r²SCAN on r²SCAN+rVV10 geometries gives an O atom (in ClMoO2; bonded to Mo, and to Hf of the surface) of the adsorbed product of the step N-H* + MoO2Cl2 → N-MoO2Cl* + HCl on aminated monoclinic HfO2(001), with 3.8 bridging NH2 and 3.8 bridging OH per nm² (coverage 0.95 per nm²) (remark: the surface is metastable, as it has a lower form; the product may have lower forms) a Bader charge of O (ground state) of -1.00 e, a Bader charge of O (with the core hole, counting its charge) of -0.67 e and an adsorbate's gain of Bader electrons with the core hole (which overstates the charge transfer) of 0.40.

r²SCAN predicts that an As–Ga defect pair (As_Si–Ga_Si) in α-quartz silicon dioxide (charge 0) has a Bader charge of O (one atom 4.6 Å from the defect's centre) of -1.63 e.

r²SCAN on r²SCAN+rVV10 geometries predicts that an O atom (bonded to H and C, and to Al of the surface) of intact adsorbed BuOH on OH-terminated amorphous Al2O3 (7.2 OH nm⁻²) (coverage 0.90 per nm²) (remark: one small patch, and a learned potential made the glass; the surface is metastable, as it has a lower form) has a Bader charge of O (ground state) of -1.25 e, a Bader charge of O (with the core hole, counting its charge) of -0.94 e and an adsorbate's gain of Bader electrons with the core hole (which overstates the charge transfer) of 0.12.